{"compound": "Ag7Au2", "space_group": "P-31m", "method": "PET-OMat-S (machine-learned potential)", "elastic stiffness coefficient c44 [GPa]": 19.76, "isotropic Poisson ratio (VRH)": 0.395}